TiP₂OS₆ in Fdd2, #43
functional: PBEsol, Reuss's bound at 300 K
Reuss lower bound on the bulk modulus at T = 300 K from GGA-PBEsol: 5.0 GPa

TlBa₂TeO₆ in Fm3̄m, #225, element: O, hole: whole
functional: r2SCAN, with a whole hole
first-inflection energy of the oxygen K absorption edge with a full 1s core hole: 529.3 eV
full-core-hole first-peak position in O 1s XAS: 531.2 eV
absorption cross-section at the first O K-edge peak with a full core hole: 0.601 Mb
position of the most intense feature in the oxygen K-edge spectrum calculated with a full 1s hole: 534.1 eV

Cs4KLiGa2F12 in R-3m
functional: DFT-r2SCAN
formation energy per atom: -3.09 eV/atom

P₂O₅ (phosphorus pentoxide) in Fdd2, #43
functional: DFT-r2SCAN
electronic dielectric constant: 2.48

β-PtO2 in Pnnm
functional: rev-vdW-DF2
average volume per atom: 10.9 Å³/atom

Cs2AgYF6 in Fm-3m
functional: DFT-HSE06
remark: without LO-TO splitting
highest phonon wavenumber at q = 0 (without LO–TO splitting): 483 1/cm

LaCu2Al3 in P6/mmm
functional: DFT-PBEsol
resistivity ρ at 300 K: 18.0 μΩ cm

LuTe₂ in Immm, #71
functional: r2SCAN+rVV10
total magnetic moment per atom: 0.00 μB/atom

HfMoP in P-62m
functional: DFT-r2SCAN
spectral bandwidth of optical hyperbolicity: 0.00 eV
chroma C*: 2
perceptual lightness L*: 77
CIE a*: -2
b*: 0.00
lowest principal plasma energy: 2.13 eV

LaLuO₃ (lanthanum lutetium oxide) in Pnma, #62
functional: DFT-r2SCAN
average volume per atom: 14.6 Å³/atom

La₂ZnO₄ in I4/mmm, #139
functional: DFT-r2SCAN
ρ_calc: 6.60 g/cm³
E_coh per atom: 5.99 eV/atom

YCuOSe in P4/nmm, #129
functional: HSE06+D3
calculated E_g^dir: 2.66 eV
ρ_calc: 6.58 g/cm³
decomposition energy (negative if stable): -34 meV atom⁻¹
expt.: optical gap 2.58 eV (tetragonal, powder, direct, diffuse reflection)

BaSn in Pm3̄m, #221
functional: r2SCAN+rVV10
formation energy per atom: -0.65 eV/atom

Sr₁₁In₄ in Pm3̄m, #221, spin polarisation off
functional: DFT-r2SCAN
average volume per atom: 40.3 Å³/atom

Sn₃SeS₂ in P2₁/c, #14
functional: DFT-r2SCAN
total magnetic moment per atom: 0.00 μB/atom

Mn5Si3-type Y₅Si₃
functional: DFT-PBE
formation energy per atom: -0.73 eV/atom

Sr3TbHg3Tl in R-3m
functional: DFT-r2SCAN
average volume per atom: 29.8 Å³/atom

Pb2TiGeO6 in I4mm, temperature: 300, bands: hse06, carriers: holes, doping: 19
functional: perturbation theory (r2SCAN)
high-frequency dielectric constant used as input to AMSET: 5.7

NaPbSb in P6₃mc, #186
functional: r2SCAN+rVV10
formation energy per atom: -0.29 eV/atom

NiPdSb2 in P-3m1
functional: DFT-PBEsol
average volume per atom: 18.5 Å³/atom

Lu₃Nb₂C₅ in R3̄m, #166
functional: a learned potential, quasi-harmonic to first order, on a structure that the potential relaxed and DFT didn't
coefficient of linear thermal expansion parallel to c at 300 K (machine learning force field): 7.6 ×10⁻⁶ K⁻¹

α-ZrNI in Pmmn
functional: r2SCAN+rVV10
remark: or more
largest principal value of the conduction-band effective mass tensor: 50 mₑ

RbN₃ (rubidium azide) in C2/m, #12
functional: r2SCAN+rVV10
lowest optical phonon frequency at Γ: 123 1/cm
highest phonon frequency at Γ with the non-analytical term correction: 2207 1/cm

BaHgSbH in P4/nmm, #129
functional: r2SCAN+rVV10
total magnetic moment per atom: 0.00 μB/atom